ωB97X-D3(BJ) run on product complex of the gas-phase ligand exchange Ni(acac)2 + SiH2I2 → Ni(acac)I + SiH2IOC(CH3)(CHC(CH3)(O)), triplet; acac: acetylacetonate finished: length of the Ni–O bond that is cleaved in the reaction = 3.49 Å, Mayer bond order (MBO) of the Ni–O bond cleaved during the reaction = 0.00, length of the Si–I bond that is cleaved in the reaction = 3.86 Å, Mayer bond order (MBO) of the Si–I bond cleaved during the reaction = 0.05, Ni-I bond distance (bond that forms during the reaction) = 2.52 Å, Mayer bond order of the new Ni–I bond made by the reaction = 0.84
ωB97X-D3(BJ) run on the reactant complex of the gas-phase ligand exchange Ni(acac)2 + SiCl4 → Ni(acac)Cl + SiCl3OC(CH3)(CHC(CH3)(O)), triplet; acac: acetylacetonate finished: length of the Ni–O bond that is cleaved in the reaction = 1.93 Å, Mayer bond order (MBO) of the Ni–O bond cleaved during the reaction = 1.01, length of the Si–Cl bond that is cleaved in the reaction = 2.03 Å, Mayer bond order (MBO) of the Si–Cl bond cleaved during the reaction = 1.18, Ni-Cl bond distance (bond that forms during the reaction) = 2.87 Å, Mayer bond order of the new Ni–Cl bond made by the reaction = 0.12
ωB97X-D3(BJ) run on gas-phase protolysis Ni(CH2CHCH2)Cp + H2O2 → Ni(OOH)Cp + CH3CHCH2 finished: length of the new nickel–oxygen bond in the first reaction product = 1.82 Å, Mayer bond index for the Ni-O bond formed in the first product = 1.04, Hirshfeld charge of Ni in the first product = 0.29 e, r(H–C) for the bond formed in the second product = 1.10 Å, MBO(H–C) for the new bond in the second product = 0.96